HSE06@PBE predicts that the (110) surface of anatase HfO2 (I41/amd) (7.0 Å film) has an electron affinity of 2.05 eV. Measurements on HfO2 (phase not stated) find an electron affinity of 2.7 eV.

GGA-PBE gives HfNZr (Pmn21, #31) a lattice constant a of 3.283 Å, a lattice constant b of 5.397 Å and a lattice constant c of 5.380 Å.

GGA-PBEsol gives the B2 FeTi (110) surface (12.4 Å film) a density of states within about 0.2 eV of the Fermi level of 0.696 states/eV per atom.

GGA-PBE gives a neutral Li vacancy (site 1 of 2) in Li3In (I4/mmm) (32-atom cell, Li-rich) a formation energy of 1.01 eV.